DFT results

AgInTe2 in I-42d, +0.75% uniaxial strain along [110] by r2SCAN meta-GGA → E(ε) − E(0) 0.234 meV atom⁻¹, uniaxial normal stress (compression negative) 0.291 GPa
Ge1 S5 Sr4 in I4, at 1 gigapascals by r2SCAN meta-GGA → lowest optical phonon frequency at Γ (imaginary shown as negative) -36.35 cm⁻¹
rhombohedral bismuth in R-3m, under uniaxial strain of +1.5% in the [1-100] direction by HSE12s → near-Fermi-level density of states (DOS, window half-width ≈ 0.2 eV) 0.047 states/eV per atom, E(ε) − E(0) 1.343 meV atom⁻¹, uniaxial normal stress (compression negative) 0.787 GPa
hafnium molybdate (HfMo2O8) in P-3m1, -2.4% isotropic strain within the (0001) plane by HSE06+D3 (remark: doubtful: two programs disagree under rVV10) → lattice parameter c 6.388 Å, relative change in the (0001) interplanar spacing 4.535 %
Bi2OS2 in P4/nmm, +3% biaxial strain in the (001) plane, other dimensions held by rVV10 → E(ε) − E(0) 23.19 meV atom⁻¹, half-trace of the in-plane stress tensor (compression negative) 5.053 GPa
Au1 Pt1 Ti6 in Pm-3 by PET-MAD-S 1.6 (machine-learned potential) → ΔEf -0.54 eV per atom
Ag1 Ca1 Ge1 Si2 in I4mm by PET-OMat-S (machine-learned potential) → mean atomic volume 20.1 A^3/atom
cubic aluminum arsenide, +3% uniaxial deformation along [110], cell otherwise fixed by r2SCAN meta-GGA → low-frequency dielectric constant 10.5 [experimental value: unstrained AlAs (F-43m): static permittivity 10.06 (300 K)]